Calculated properties

Within PBEsol+U, the thallium nickel aluminum fluoride TlNiAlF$_6$ [P312, No. 149] is found to have a net magnetic moment μ of 0.2 μ_B/atom.
the chromium tungsten nitride CrWN$_2$ [R3m, No. 160] (parallel spins) was studied in HSE06, where its net magnetic moment μ equals 0.6 μ_B/atom.
Within mBEEF, the Hf-Fe-Co-Zn compound Hf$_8$FeCoZn$_2$ [I4/mmm, No. 139] is found to have a net magnetic moment μ of 0.1 μ_B/atom.
Within r2SCAN, the Np-Pt-Tl compound Np$_2$Pt$_2$Tl [P4/mbm, No. 127] (remark: not the ground state) is found to have a net magnetic moment μ of 1.5 μ_B/atom.
Within PBEsol, RbVBr3 [P63/mmc] is found to have a net magnetic moment μ of 0.6 μ_B/atom.
Within LDA, the Fe-Co-Ni compound Fe$_6$CoNi$_5$ [P2/m, No. 10] is found to have a net magnetic moment μ of 1.6 μ_B/atom.
the manganese mercury selenide MnHg$_3$Se$_4$ [P-43m, No. 215] (+1% biaxial strain parallel to (111)) was studied in N12, where its net magnetic moment μ equals 0.6 μ_B/atom.
the Fe-Pt-Ni-Cu compound FePtNiCu [I-4m2, No. 119] (at the lattice parameters of FePtPdCu) was studied in PBEsol, where its net magnetic moment μ equals 1.0 μ_B/atom.
Within PBEsol+SOC, CrAsSiO [Pmmn, No. 59] (parallel spins) is found to have a net magnetic moment μ of 0.9 μ_B/atom.
Within TM, the manganese gold selenide MnAuSe$_4$ [P2/m, No. 10] (parallel spins) is found to have a net magnetic moment μ of 0.3 μ_B/atom.
Within vdW-DF-cx, Tl4MnHfF12 [R-3m] (at 6 GPa) is found to have a net magnetic moment μ of 0.2 μ_B/atom.
UGa [Cmmm] (started as Cmmm) was studied in PBEsol+SOC (remark: doubtful), where its net magnetic moment μ equals 0.1 μ_B/atom.